{"formula": "Fe₂O₅Te", "sg": "P2₁/c", "xc": "r2SCAN+U", "⟨V_Bader⟩(Fe) [Å³]": 7.7, "⟨V_Bader⟩(Te) [Å³]": 18.2, "⟨V_Bader⟩(O) [Å³]": 13.4}
{"formula": "Ag₂LaGeSi", "sg": "I4mm", "xc": "r2SCAN", "⟨V_Bader⟩(La) [Å³]": 22.3, "⟨V_Bader⟩(Ag) [Å³]": 19.7, "⟨V_Bader⟩(Ge) [Å³]": 21.3, "⟨V_Bader⟩(Si) [Å³]": 18.6}
{"formula": "lithium triniobate (LiNb₃O₈)", "sg": "P2₁/c", "xc": "r2SCAN", "⟨V_Bader⟩(Li) [Å³]": 3.3, "⟨V_Bader⟩(Nb) [Å³]": 9.2, "⟨V_Bader⟩(O) [Å³]": 13.4}
{"formula": "C₄H₁₆Cl₆N₂Ti", "sg": "Pnnm", "xc": "r2SCAN+rVV10", "⟨V_Bader⟩(N) [Å³]": 10.2, "⟨V_Bader⟩(H) [Å³]": 5.4, "⟨V_Bader⟩(Ti) [Å³]": 8.2, "⟨V_Bader⟩(C) [Å³]": 9.7, "⟨V_Bader⟩(Cl) [Å³]": 31.3}
{"formula": "Ca2MgNiGa6", "sg": "P-3m1", "xc": "r2SCAN", "⟨V_Bader⟩(Ca) [Å³]": 14.8, "⟨V_Bader⟩(Mg) [Å³]": 7.1, "⟨V_Bader⟩(Ni) [Å³]": 15.2, "⟨V_Bader⟩(Ga) [Å³]": 24.1}
{"formula": "MoC₃OS₂Cl₇", "sg": "Pc", "xc": "r2SCAN+U+rVV10", "⟨V_Bader⟩(Mo) [Å³]": 12.4, "⟨V_Bader⟩(C) [Å³]": 9.0, "⟨V_Bader⟩(O) [Å³]": 18.3, "⟨V_Bader⟩(S) [Å³]": 22.4, "⟨V_Bader⟩(Cl) [Å³]": 29.4}
{"formula": "In₂LiBr₃", "sg": "Pnma", "xc": "r2SCAN+rVV10", "⟨V_Bader⟩(Li) [Å³]": 3.7, "⟨V_Bader⟩(In) [Å³]": 30.9, "⟨V_Bader⟩(Br) [Å³]": 38.5}
{"formula": "ZrRbCsF₆", "sg": "P3̄1c", "xc": "r2SCAN", "⟨V_Bader⟩(Cs) [Å³]": 38.2, "⟨V_Bader⟩(Rb) [Å³]": 27.0, "⟨V_Bader⟩(Zr) [Å³]": 9.8, "⟨V_Bader⟩(F) [Å³]": 18.7}
{"formula": "UNa₂Cs₃Cl₉", "sg": "P3̄m1", "xc": "r2SCAN+U", "⟨V_Bader⟩(Cs) [Å³]": 40.7, "⟨V_Bader⟩(Na) [Å³]": 9.0, "⟨V_Bader⟩(U) [Å³]": 18.8, "⟨V_Bader⟩(Cl) [Å³]": 35.8}
{"formula": "KSb₂PO₁₂S₂", "sg": "P1̄", "xc": "r2SCAN", "⟨V_Bader⟩(K) [Å³]": 20.6, "⟨V_Bader⟩(Sb) [Å³]": 17.6, "⟨V_Bader⟩(P) [Å³]": 2.7, "⟨V_Bader⟩(S) [Å³]": 3.6, "⟨V_Bader⟩(O) [Å³]": 15.8}
{"formula": "CsAtCl₆", "sg": "R3̄m", "xc": "r2SCAN+rVV10", "⟨V_Bader⟩(Cs) [Å³]": 36.7, "⟨V_Bader⟩(At) [Å³]": 18.0, "⟨V_Bader⟩(Cl) [Å³]": 33.2}
{"formula": "C₂₀H₁₈N₂O₂S₂", "sg": "P1̄", "xc": "r2SCAN+rVV10", "⟨V_Bader⟩(C) [Å³]": 9.8, "⟨V_Bader⟩(H) [Å³]": 5.7, "⟨V_Bader⟩(O) [Å³]": 18.4, "⟨V_Bader⟩(N) [Å³]": 12.6, "⟨V_Bader⟩(S) [Å³]": 22.6}